According to DFT-HSE06, the complex formed by silicon substituting for germanium and fluorine substituting for oxygen in alpha-quartz GeO2 (charge 0, spin 1/2, about C1 symmetry, nucleus: Ge with 3 O at 1.77 to 1.78 Å, with the most spin) (remark: this charge is never the stable one; the isotropic part lacks core polarization) has a ⁷³Ge A-tensor principal component with the smallest absolute value of -749 MHz, a principal HFCC A(⁷³Ge), intermediate in magnitude of -750 MHz and a largest-magnitude principal value of the ⁷³Ge hyperfine tensor of -809 MHz.